Computed values

## Li4MnO3 (P63/mmc)
r2SCAN+U results
theoretical density: 2.86 g cm⁻³
decomposition energy ΔE_d (compound minus competing phases): 51 meV atom⁻¹

## Li4Ba2Fe2Al2As5P (Pmm2)
r2SCAN results
formation energy per atom: -0.9 eV/atom

## (11-23) Ta3O surface (R-3c)
r2SCAN results
specific surface energy: 1.9 J m-2

## BaAlRhO4 (P-1)
r2SCAN results
atomic volume: 13 Å³ per atom

## Cu3NbO4 (P63)
r2SCAN results
formation energy per atom: -1.4 eV/atom

## KYP2O7 (P21/c), (111) surface
r2SCAN+rVV10 results
specific surface energy: 0.8 J m-2

## CsBiSe2 (C2/c), light: 520, lifetime: 1, gap: HSE06, bands: semilocal
a photovoltaic cell's simulation (drift-diffusion, with HSE06's gap and AMSET on r2SCAN's bands) results
laser power converter efficiency at a wavelength of 520 nm: 38.7 %
Voc (520 nm laser): 1.39 V
short-circuit current density J_sc normalized to laser irradiance at 520 nm: 368 mA/W
FF (laser, λ = 520 nm): 76 %

## Cs2Ag4CdFe6F26 (R-3m)
HSE06 results
calculated minimum direct energy gap: 1.86 eV

## Co2NbMoS6 (P1)
r2SCAN+rVV10 results
atomic volume: 16 Å³ per atom

## Ta2Bi2O (P21)
r2SCAN+rVV10 results
atomic volume: 23 Å³ per atom

## Tl2Mn2(SO4)3 (P213)
r2SCAN+U+rVV10 results
remark: the magnetic order is undecided
largest atom-resolved magnetic moment: 4.29 μ_B
saturation magnetic polarisation J_s: 0.00 T
energy of the lowest non-ferromagnetic order relative to the ferromagnetic state: -3 meV per magnetic atom

## InWN3 (P21)
HSE06 results
calculated E_gap: 3.4 eV

## Zr2PtSb4 (C2/m)
r2SCAN+rVV10 results
theoretical density: 8.79 g cm⁻³
decomposition energy ΔE_d (compound minus competing phases): 134 meV atom⁻¹
cohesive energy of the solid: 4.80 eV/atom
density of states at the Fermi energy: 0.30 per eV per atom

## Ba2Sb2Te5 (I4/mmm)
r2SCAN results
formation energy per atom: -0.8 eV/atom

## GaGeNbO6 (P321), no spin
r2SCAN+U results
formation energy per atom: -2.4 eV/atom

## Nb5Ga3 (I4/mcm)
PBEsol results
net magnetic moment μ: 0.0 μB per atom

## SrCoSc2S6 (C2/m)
r2SCAN results
largest atom-resolved magnetic moment: 0.70 μ_B
saturation magnetic polarisation J_s: 0.00 T
magnitude of the spin polarisation of the Fermi-level density of states: 0.00 %
energy of the lowest non-ferromagnetic order relative to the ferromagnetic state: -5 meV per magnetic atom

## TaMoC (C2/m)
r2SCAN results
net magnetic moment μ: 0.0 μB per atom

## Ga8GeAs6Te (F-43m)
r2SCAN results
theoretical density: 5.30 g cm⁻³
decomposition energy ΔE_d (compound minus competing phases): 24 meV atom⁻¹
cohesive energy of the solid: 3.26 eV/atom

## Sb3S4 (P4/mmm)
r2SCAN+rVV10 results
calculated E_gap: 0.0 eV

## BaLaCoRuO6 (P21)
r2SCAN+U results
atomic volume: 13 Å³ per atom

## Ti2Si (I4/mcm)
r2SCAN results
formation energy per atom: -0.7 eV/atom

## Ba2NiRuTe6 (P-6m2)
r2SCAN results
net magnetic moment μ: 0.0 μB per atom

## (ClO2)Sc4Ge4OF27 (P1)
r2SCAN+rVV10 results
net magnetic moment μ: 0.0 μB per atom